Calculated properties

Crystal & Symmetry & System & Method & Remark & Result \\
\hline
orthorhombic ScAsS & Pnma & - & r²SCAN & - & ΔH$_{f}$ -1.52 eV atom⁻¹ \\
orthorhombic AgPS & Pnma & point defect Rh$_{\mathrm{i}}$ & r2SCAN, against HSE06's band edges & - & donor ionization energy ΔE$_{D}$ from the conduction band edge 0.74 eV; acceptor level above the VBM 0.67 eV; depth of the defect's deepest level from the nearer band edge 0.22 eV \\
monoclinic WO(SO$_{4}$)$_{2}$ & P2$_{1}$/c & - & r2SCAN+rVV10 & - & ΔH$_{f}$ -1.57 eV atom⁻¹ \\
Bi2Nb3S6 & P63/mcm & - & r2SCAN+rVV10 & - & ΔH$_{f}$ -1.07 eV atom⁻¹ \\
rhombohedral lead magnesium oxide (PbMgO$_{3}$) & R3c & - & HSE06 & - & total magnetic moment per atom 0.00 μ_B/atom \\
CaGeO3 perovskite & Pnma & interstitial P & the study of a defect in DD-RSH-CAM (with r2SCAN's lattice and size correction) & - & donor ionisation energy E$_{C}$ − E$_{D}$ calculated with DD-RSH-CAM 0.25 eV; DD-RSH-CAM acceptor transition level of the defect relative to the valence band maximum 4.91 eV; distance of the deepest charge transition level from the closer band edge, calculated with DD-RSH-CAM 2.32 eV \\
Ga3AsTeSe2 & Cm & (20-1) surface & r2SCAN+rVV10 & may be polar & surface formation energy 0.60 J/m^2 \\
Ge5As2Te8 & C2 & - & r2SCAN+rVV10 & - & total magnetic moment per atom 0.00 μ_B/atom \\